DFT results

With DFT-r2SCAN, we obtain for nitratine (NaNO3) in R-3c, no. 167 a calculated VBM–CBM gap of 3.65 eV.
Calculations on CSi5 in Imm2, no. 44 with PET-OMat-S (machine-learned potential) yield a Hill shear modulus of 74.01 GPa and an E_Hill of 181.3 GPa.
With TPSS, we obtain for CoPt2NiSi4 in Pm, no. 6 (-1% biaxial strain parallel to (010)) (remark: doubtful: the average over energy may be far from the value at the Fermi level itself, and can even change the other way) a density of electronic states g(E) within roughly 0.2 eV on either side of the Fermi level of 0.296 states/eV per atom.
Calculations on K2PtCl6-type K2TiCl6 with DFT-PBE (remark: without LO-TO splitting) yield a highest phonon wavenumber at q = 0 (without LO–TO splitting) of 320 cm^-1.
Calculations on Hf5SiN8 in F-43m, no. 216 with DFT-PBEsol (remark: doubtful) yield an average electronic part of the relative permittivity of 9.848 and a long-wavelength refractive index n∞ averaged over polarisation directions of 3.138.
With Stillinger-Weber (force field), we obtain for Cd6S3Se2Te in Cm, no. 8 a B0 of 55 GPa.
Calculations on tetragonal PbTiO3 in P4mm (-1.5% uniaxial strain along [110]) with GW (G₀W₀@PBE) yield a calculated lowest direct band-gap energy E_dir of 4.435 eV.
Calculations on Mo2Co3Ni3 in Pmmm with DFT-r2SCAN yield a Fermi-level density of states of 1.135 states/eV per atom.
Calculations on CsPbFBr2 in P4/mmm, no. 123 (under uniaxial strain of -1.5% in the [110] direction) with MACE-MPA-0+D3(BJ) (machine-learned potential) yield a volume of 35.4 Å³ per atom.
Calculations on orthorhombic Ca2Si in Pnma, no. 62 with DFT-r2SCAN (remark: without LO-TO splitting) yield a highest phonon wavenumber at q = 0 (without LO–TO splitting) of 269 cm^-1.
With DFT (LDA), we obtain for L12 ScAl3 in Pm-3m (+1.5% biaxial strain in the (001) plane, other dimensions held) a density of electronic states g(E) within roughly 0.2 eV on either side of the Fermi level of 0.352 states/eV per atom and a mean carrier speed at the Fermi energy of 6.754 10⁵ m/s.
Calculations on CsNaPb2I6 in P4/mmm, no. 123 with DFT-PBEsol yield an electron effective mass m* of 0.16 m₀.
Calculations on gamma-TiCu with DFT-PBE yield a mass density of 6.402 g/cm^3, an average nearest-neighbour interatomic distance of 2.606 Å, a unit-cell edge length a of 3.124 Å, a unit-cell edge length c of 5.922 Å and a shortest Cu nearest-neighbor distance of 2.569 Å. In the lab, it shows a = 3.108, c = 5.887 Å (γ, tetragonal). In the lab, TiCu (amorphous) shows a density of 6.25 g/cm³.
With MACE-MPA-0 (machine-learned potential), we obtain for Sr2TiNbO6 in P4/mmm, no. 123 a lowest optical-branch frequency at the BZ center (negative for an imaginary mode) of -71.09 cm^-1.
Calculations on Hf2TiO6 in P-3m1, no. 164 with SCAN yield a hole effective mass (harmonic mean over directions) of 0.691 m₀.
Calculations on WAlN2 in P3m1, no. 156 (+1.5% biaxial strain parallel to (0001)) with PW91 yield a density of electronic states g(E) within roughly 0.2 eV on either side of the Fermi level of 0.711 states/eV per atom and a mean carrier speed at the Fermi energy of 2.314 10⁵ m/s.